Within DFT (r2SCAN), a neutral P self-interstitial (P_i) in In7P6Sb (No. 160) (42 atoms per supercell) is found to have a maximum displacement of a host atom from its unrelaxed position of 1.570 Å.